SnMoO₃ (P-1) was studied in r2SCAN+rVV10, where its calculated density equals 5.80 g/cm³, its energy relative to the most stable decomposition products equals 107 meV per atom, its cohesive energy Ec equals 5.38 eV/atom and its density of states at the Fermi energy equals 0.01 per eV per atom.
Within r2SCAN+U, Li₂FeCrO₄ (I-4m2) is found to have a calculated density of 4.42 g/cm³ and an energy relative to the most stable decomposition products of 19 meV per atom.
When NdCrO3 (Pnma) is measured, the density is 7.088 g/cm³ (perovskite, from unit-cell volume). perovskite NdCrO₃ was studied in r2SCAN+U, where its calculated density equals 7.02 g/cm³ and its energy relative to the most stable decomposition products equals -116 meV per atom.
Within DFT-r2SCAN, Zn₃GaN₃ (Pmn2₁) is found to have a calculated density of 6.33 g/cm³ and a cohesive energy Ec of 3.25 eV/atom.
Within DFT-r2SCAN, Sc₂NbO₅ (P2₁/c) is found to have a calculated density of 4.67 g/cm³, an energy relative to the most stable decomposition products of 68 meV per atom and a cohesive energy Ec of 7.00 eV/atom.
Within DFT-r2SCAN, NbVO₅ (Cc) is found to have a calculated density of 4.72 g/cm³, an energy relative to the most stable decomposition products of 63 meV per atom and a cohesive energy Ec of 6.27 eV/atom.
Mg₃O₂(TeO₃) (Cmc2₁) was studied in r2SCAN+rVV10, where its calculated density equals 4.23 g/cm³, its energy relative to the most stable decomposition products equals 196 meV per atom and its cohesive energy Ec equals 4.71 eV/atom.
In₂SbTe₅ (P1) was studied in r2SCAN+rVV10, where its calculated density equals 5.80 g/cm³, its energy relative to the most stable decomposition products equals 28 meV per atom, its cohesive energy Ec equals 2.85 eV/atom and its density of states at the Fermi energy equals 0.05 per eV per atom.
BiCuTiO₄ (Pmc2₁) was studied in r2SCAN+rVV10, where its calculated density equals 6.50 g/cm³, its energy relative to the most stable decomposition products equals 79 meV per atom and its cohesive energy Ec equals 5.28 eV/atom.
Within DFT-r2SCAN, Ba3Ti2O7 (Fmm2) is found to have a calculated density of 5.96 g/cm³, an energy relative to the most stable decomposition products of 5 meV per atom and a cohesive energy Ec of 6.28 eV/atom.
Within r2SCAN+rVV10, ErYO2(SeO4) (P-1) is found to have a calculated density of 5.98 g/cm³ and an energy relative to the most stable decomposition products of -3 meV per atom.
As measured, HfO2 (phase not stated) has a density of 10 g/cm³. anatase HfO₂ (I4₁/amd) was studied in r2SCAN+U, where its calculated density equals 8.32 g/cm³.
In experiments on CoP (MnP type, Pnma), the density is 6.24 g/cm³. CoP (P63/mmc) was studied in r2SCAN+rVV10, where its calculated density equals 6.40 g/cm³, its cohesive energy Ec equals 4.70 eV/atom and its density of states at the Fermi energy equals 0.491 per eV per atom.
Within r2SCAN+U, CuMn₂F₆ (C2/m) is found to have a calculated density of 4.35 g/cm³.
Within r2SCAN+U, BaSrTiF6 (C2/m) is found to have a calculated density of 4.34 g/cm³ and an energy relative to the most stable decomposition products of 59 meV per atom.
Within DFT-r2SCAN, Y2Cr3Sn5 (Amm2) is found to have a calculated density of 6.77 g/cm³, an energy relative to the most stable decomposition products of 63 meV per atom, a cohesive energy Ec of 3.82 eV/atom and a density of states at the Fermi energy of 0.30 per eV per atom.
Within r2SCAN+rVV10, AuF₄ (Fdd2) is found to have a calculated density of 6.79 g/cm³, an energy relative to the most stable decomposition products of 35 meV per atom and a cohesive energy Ec of 2.48 eV/atom.
TaAs (I4₁md) was studied in r2SCAN+rVV10, where its calculated density equals 12.35 g/cm³, its cohesive energy Ec equals 6.36 eV/atom and its density of states at the Fermi energy equals 0.044 per eV per atom.
Within DFT-r2SCAN, NaBaAlTeO6 (P4/nmm) is found to have a calculated density of 5.60 g/cm³ and a cohesive energy Ec of 4.84 eV/atom.
Within r2SCAN+U+rVV10, Cs2CuO2 (P6/mmm) is found to have a calculated density of 3.96 g/cm³, an energy relative to the most stable decomposition products of 296 meV per atom and a density of states at the Fermi energy of 0.06 per eV per atom.
SrCa₂LaLuFe₂Nb₂As₂N₆S (I4mm) was studied in DFT-r2SCAN, where its calculated density equals 5.84 g/cm³, its energy relative to the most stable decomposition products equals 19 meV per atom, its cohesive energy Ec equals 5.47 eV/atom and its density of states at the Fermi energy equals 0.04 per eV per atom.
BiCl (P-3m1) was studied in optB86b-vdW, where its calculated density equals 5.05 g/cm³, its energy relative to the most stable decomposition products equals 286 meV per atom and its density of states at the Fermi energy equals 0.01 per eV per atom.
Within DFT-r2SCAN, BaLaTiNbO₆ (P-43m) is found to have a calculated density of 6.53 g/cm³, an energy relative to the most stable decomposition products of 77 meV per atom, a cohesive energy Ec of 6.68 eV/atom and a density of states at the Fermi energy of 0.34 per eV per atom.
CoPd₅Si₃ (Amm2) was studied in DFT-r2SCAN, where its calculated density equals 9.00 g/cm³, its cohesive energy Ec equals 4.90 eV/atom and its density of states at the Fermi energy equals 0.136 per eV per atom.